First-principles data

crystal	symmetry	system	functional	calculated band gap [eV]
Cu2MnSiS3Se	Cm	with the lattice vectors of Cu2CdSiS3Se	GW (G₀W₀@r2SCAN)	1.94
La2Hf2O5Se2	I4/mmm	(001) biaxial strain, ε = -0.75%	HSE06	2.74